Simulation summary

When the Fe-Ni compound Fe2Ni3 (R-3m) ((0001)-plane biaxial strain: +1.5%) is calculated with DFT-PBEsol (remark: doubtful), the DOS within ~0.2 eV of E_F is 1.196 states/eV per atom, the spin polarization ratio near the Fermi energy is -60.72 %, the maximum site-projected spin moment is 2.472 Bohr magnetons and the energy difference ΔE with respect to the unstrained lattice is 5.755 meV per atom.
We ran AM05 on the tantalum niobium nitride TaNbN2 (Imm2) (+1% uniaxial deformation along [001]) and found that its average volume per atom is 10.8 Å3/atom.
When CGeSnTi (P3m1) (in the GeSiCSn lattice) is calculated with DFT-PBEsol, the average Fermi velocity is 1.940 10⁵ m/s.
When Ge7Si6Sn (C2) ((100)-plane biaxial strain: -1%) is calculated with GFN1-xTB (tight binding), the energy difference ΔE with respect to the unstrained lattice is 1.809 meV per atom and the average in-plane stress (σ_xx + σ_yy)/2 (tensile > 0) is -1.233 GPa.
When the magnesium chromium zirconium oxide Mg2Cr2Zr2O9 (P-3c1) is calculated with PBE+U, the lattice parameter a is 5.247 Å and the c lattice constant is 14.22 Å.
When RbAuSe (Cmcm) (+1.5% shear strain between [001] and [010]) is calculated with PBE0@PBE, the theoretical E_gap is 3.32 eV.
We ran DFT (LDA) on Ca2ScNbO6 (P4/mmm) and found that its theoretical direct band gap is 1.381 eV.
We ran DFT-PBE on Heusler LiNi2Sn and found that its DOS within ~0.2 eV of E_F is 0.630 states/eV per atom and its average Fermi velocity is 5.265 10⁵ m/s.
We ran MACE-MPA-0 (machine-learned potential) on Ge3N8Si2Sn (Pm) and found that its lowest q = 0 optical phonon frequency ν_opt (minus sign if imaginary) is 82.31 cm-1.
When Ir11Ni (P-6m2) (at 4 GPa) is calculated with DFT-PBE, the DOS within ~0.4 eV of E_F is 1.272 states/eV per atom.
When the titanium tungsten cobalt silicide Ti2WCoSi4 (Pm) is calculated with DFT-PBEsol, the ρ_calc is 6.900 g cm⁻³, the mean distance to the closest neighbouring atom is 2.388 Å, the lattice parameter a is 4.774 Å, the unit-cell edge length b is 3.792 Å, the c lattice constant is 6.114 Å and the angle β between the conventional lattice vectors a and c is 101.4 °.
We ran DFT-r2SCAN on the tantalum niobium sulfide TaNbS5 (Amm2) (remark: doubtful: it includes the strain energy of another functional's geometry) and found that its E_f is -0.72 eV per atom.
We ran DFT-r2SCAN on the nickel bismuth vanadium oxide NiBi2VO6 (R3) and found that its net magnetization is 0.30 μB per atom.
We ran PET-OMat-S (machine-learned potential) on C2N2Nb3Ti (P3m1) and found that its average volume per atom is 11.2 Å3/atom.
When CGeSi4 (Imm2) is calculated with PET-MAD-S 1.6 (machine-learned potential), the E_f is 0.25 eV per atom.
When an atomically thin sheet of tungsten(IV) telluride (strained +1.5% along both in-plane axes) is calculated with DFT-PBEsol, the DOS within ~0.2 eV of E_F is 0.154 states/eV per atom, the energy difference ΔE with respect to the unstrained lattice is 6.461 meV per atom and the avg. in-plane σ_2D (tension > 0) is 1.968 N/m.